[r²SCAN+rVV10] HgGdFrS3 (space group Cmcm): CBM effective mass = 0.35 m_e
[r2SCAN] Ga2Ni4Co2C (space group P4/mmm): ρλ along the worst axis = 52.3 ×10⁻¹⁶ Ω m²
[r2SCAN] VCr2S4 (space group Pbam): zz component of the Cr electric-field-gradient tensor in its principal axis system = -2.99 ×10²¹ V/m², EFG asymmetry (Cr) = 0.51, Cr quadrupolar coupling magnitude = 10.9 MHz, highest Cr NQR frequency = 5.66 MHz, zz component of the V electric-field-gradient tensor in its principal axis system = -2.16 ×10²¹ V/m², EFG asymmetry (V) = 0.60
[r²SCAN+rVV10] Ce2BaRb3S6 (space group C2/m): bulk modulus K = 39 GPa